DFT results

[PBEsol ΔSCF on r2SCAN+rVV10 geometries] bare Mo(110) surface, surface Mo atom (bonded to 10 Mo, and to C and Al of the adsorbate; 0.1 Å above the adsorbate-free surface's top heavy atom) beside reacted AlMe2Cl (split into C2H6Al (on Mo) and Cl (on Mo)), coverage 0.89 per nm² (remark: its lab check passed, but had no case like this; other products may be lower): Mo 3d5/2 binding energy (referenced to the Fermi level, calibrated to one measured line) = 227.77 eV, molybdenum 3d5/2 core-electron binding energy shift (ΔCEBE) from the same level in the substrate = -0.13 eV